Simulation summary

Task: estimate the r2SCAN result for intermetallic Rb2Li6Pd (P-3m1, No. 164).
Answer: volumetric mass density 1.85 g/cm3, formation energy with respect to competing phases 71 meV atom⁻¹, cohesive energy E_c 1.73 eV per atom and Fermi-level density of states 0.41 per eV per atom